{"formula": "monoclinic Ga₄Al₃As₇", "sg": "No. 8", "case": "Cm order with 48% unlike pairs", "xc": "GFN1-xTB (tight binding)", "remark": "without LO-TO splitting", "ω_max(Γ) [cm-1]": 340}